Calculated properties

| Formula | Symmetry | Case | Method | Remark | Result |
|---|---|---|---|---|---|
| BiTeO4 | C2 | N_O, site 4c at 0.1 0.3 0.36 | r2SCAN with HSE06 band edges | - | unpaired-spin count for q = +1 2; unpaired-spin count for q = 0 1; unpaired-spin count for q = -1 0.00 |
| AlGa2Sb3 | I-4m2 | Sb_Ga | r2SCAN+rVV10 with HSE06 band edges | - | unpaired-spin count for q = +2 0.00; unpaired-spin count for q = +1 1; unpaired-spin count for q = 0 0.00; unpaired-spin count for q = -1 1 |
| Hf2ON2 | P1 | N vacancy, site 1a at 0.74 0.49 0.95 | r2SCAN with HSE06 band edges | - | unpaired-spin count for q = +3 0.00; unpaired-spin count for q = +2 1; unpaired-spin count for q = +1 0.00; unpaired-spin count for q = 0 1 |
| Ca2Sb2O7 | Imma | W on Sb's site, site 4b at 0 0 0.5 | r2SCAN with HSE06 band edges | further charges may be stable | unpaired-spin count for q = +1 0.00; unpaired-spin count for q = 0 1 |
| HgMg2S3 | Fdd2 | Mg_Hg | r2SCAN with HSE06 band edges | - | unpaired-spin count for q = +1 1; unpaired-spin count for q = 0 0.00 |
| TeSe5 | C2 | Br_Se, site 4c at 0.11 0.61 0.34 | r2SCAN+rVV10 with HSE06 band edges | - | unpaired-spin count for q = +1 0.00; unpaired-spin count for q = 0 1; unpaired-spin count for q = -1 0.00 |
| 4H-carborundum | - | B_C, site 2a at 0 0 0.19 | r2SCAN with HSE06 band edges | - | unpaired-spin count for q = 0 1; unpaired-spin count for q = -1 0.00 |
| Cu2InAlTe4 | I-42m | Cu on In's site | r2SCAN+rVV10 with HSE06 band edges | further charges may be stable | unpaired-spin count for q = 0 2; unpaired-spin count for q = -2 0.00 |
| dilithium cyanamide (Li2CN2) | I4/mmm | Ca_Li | r2SCAN with HSE06 band edges | - | unpaired-spin count for q = +1 0.00; unpaired-spin count for q = 0 1; unpaired-spin count for q = -1 0.00 |
| aluminum(III) oxide (Al2O3) | Pbcn | Li_i | r2SCAN with HSE06 band edges | further charges may be stable | unpaired-spin count for q = +1 0.00; unpaired-spin count for q = 0 1 |
| CuSrSF | P4/nmm | La_Sr | r2SCAN with HSE06 band edges | further charges may be stable | unpaired-spin count for q = +1 0.00; unpaired-spin count for q = 0 1 |
| ordered Mg0.5Zn0.5Se | Pna2_1 | V_Zn | r2SCAN+rVV10 with HSE06 band edges | further charges may be stable | unpaired-spin count for q = +2 0.00; unpaired-spin count for q = -1 1; unpaired-spin count for q = -2 0.00 |
| boron disulfide (BS2) | P2_1/c | As_S, site 4e at 0.39 0.74 0.78 | r2SCAN+rVV10 with HSE06 band edges | - | unpaired-spin count for q = +1 0.00; unpaired-spin count for q = 0 1; unpaired-spin count for q = -1 0.00 |
| Sr3P6O6N8 | P-3 | N_i | r2SCAN with HSE06 band edges | further charges may be stable | unpaired-spin count for q = +3 0.00; unpaired-spin count for q = +2 1; unpaired-spin count for q = +1 0.00; unpaired-spin count for q = -1 0.00; unpaired-spin count for q = -3 0.00 |
| Al2Sn(BO3)2F2 | I41/amd | B vacancy | r2SCAN with HSE06 band edges | - | unpaired-spin count for q = +1 0.00; unpaired-spin count for q = -1 0.00; unpaired-spin count for q = -2 1; unpaired-spin count for q = -3 0.00 |
| CdMg2S3 | Fdd2 | Li_Mg, site 8a at 0 0 0.5 | r2SCAN with HSE06 band edges | - | unpaired-spin count for q = +1 0.00; unpaired-spin count for q = 0 1; unpaired-spin count for q = -1 0.00 |